Computed values

compound & case & theory & remark & infrared intensity (per cell, summed over both in-plane directions) [km/mol] \\
\hline
α-cristobalite SiO2(101) surface with 4.9 single silanol groups per nm² & band of the O-H stretch of weakly hydrogen-bonded OH bonded to Si (the higher in wavenumber of 2 such; 2 modes per cell) at the reacting site before the step O-H* + BCl3 → O-BCl2* + HCl, cell covering 1.6 square nanometres & PBEsol & not checked against measurements; rough, from few k-points & 790 \\